Simulation summary

Formula  Symmetry  Case  Theory  Calculated smallest direct gap [eV]
antimony tribromide (SbBr3)  P-1  at 1 gigapascals  GW (G0W0@HSE06)  3.255
HgB2C8N8  P-3m1  -  HSE06+D3  6.500
NaAgSe  Cmme  cell parameters taken from NaAgS  WC  2.116
Sn6SiO8  F-43m  sheared by +1.12% between the [110] and [001] axes  HSE06  2.679